DFT results

Task: estimate the DD-PBE0 on HSE06 geometries result for the C–S complex (C_i–S_C) in cubic C (Fd-3m, cubic) (charge +1, spin 1/2, about C1 symmetry, nucleus: C with 4 C at 1.51 to 1.56 Å, 2.26 Å from the atom with the most spin).
Answer: carbon-13 contact hyperfine coupling 37.9 MHz, dipolar part of the ¹³C hyperfine interaction, (A∥ − A_iso)/2 3.65 MHz and integrated spin magnetization in the atom's Voronoi volume 0.032 electrons

Task: estimate the hybrid DFT (HSE06) result for Si-site Cd (Cd_Si) in 4H-SiC (4H polytype, charge -1, spin 1/2, on the hexagonal site of Si, about C1 symmetry, nucleus: C with 3 Si at 1.84 to 1.85 Å and 1 Cd at 2.22 Å, with the most spin).
Answer: carbon-13 contact hyperfine coupling 42.4 MHz, dipolar part of the ¹³C hyperfine interaction, (A∥ − A_iso)/2 43.0 MHz, integrated spin magnetization in the atom's Voronoi volume 0.449 electrons, s-orbital spin population in the atom's PAW sphere 0.014 electrons and spin-up minus spin-down p occupation in the atom's PAW sphere 0.243 electrons